Calculated properties

W substituting for In, with H added, near the a-Al$_2$O$_3$/a-In$_3$GaZn$_2$O$_8$ interface, distance from interface 1 into the amorphous In$_3$GaZn$_2$O$_8$: 2.5 Å / r2SCAN (remark: one site in one model; shallow levels aren't counted; includes a wider rearrangement of the stack; its depth differs with its charge) / stable charge across the gap of amorphous In3GaZn2O8: 4 e
w-AlN:Lu with Lu at 16.7% of cation sites, zero external stress, random alloy modelled by one Al$_{40}$Lu$_8$N$_{48}$ SQS / LDA (remark: the same calculation in r2SCAN+rVV10 missed its lab check) / electromechanical coupling kt²: 12.9 %
nitrogen substituting for oxygen in amorphous indium gallium oxide with In:Ga = 3:1, on a threefold-coordinated O site with Ga (1.81, 1.99 Å) and In (2.10 Å) neighbors in the pristine host / HSE06 (remark: a learned potential made the glass; not checked against measurements, and a related check on crystals missed; one site in one model; includes a lasting rearrangement of the glass) / transition level above valence band (+1/-1): 1.97 eV
Cp2Ru + O$_2$ thermal ALD of Ru on an Ru(10$\bar{1}$5) substrate, doses: 10 Pa for 2 s then 100 Pa for 10 s, with 5 s purges / a mean-field microkinetic model on rev-vdW-DF2 (worse than guessing on published processes) (remark: this model missed its lab check; every site acts as a step edge in the model; the precursor already loosens a ligand as it lands; the model has no sink for the precursor's carbon, so any that stays limits growth; saturation is unsure, as dense layers rebuild the surface; rests on which adsorbates are assumed to crowd each other; the precursor may go on decomposing, so the real window may end far lower; the film may be impure) / lowest temperature of the ALD window (scanned from 50 to 400 °C): 175 °C